Computed values

With G0W0 with the Bethe-Salpeter equation (from r2SCAN), we obtain for GaPSe2S2 (space group P222, No. 16) an energy of the lowest-lying direct excitonic state at the G₀W₀+BSE level of 2.46 eV and a theoretical exciton binding energy included in the optical gap of 0.78 eV.
Calculations on ordered ZnTe0.5Se0.5 (space group R3m, No. 160) with G₀W₀@HSE06 yield a smallest direct quasiparticle gap from G0W0 on top of HSE06 of 2.02 eV and a difference between the lowest direct and fundamental band gaps (E_dir − Eg) from G₀W₀ on top of HSE06 of 0.00 eV. In the lab, ZnTe0.5Se0.5 (alloy, F-43m) shows a band gap of 2.12 eV.